Simulation summary

- atomic silicon adsorbed on molybdenum (110) with SiCl preadsorbed at 7.1 per nm², simulation cell of 1.12 nm² in the surface plane: rev-vdW-DF2 smallest bond length between Si of the adsorbate and Mo of the surface 2.49 Å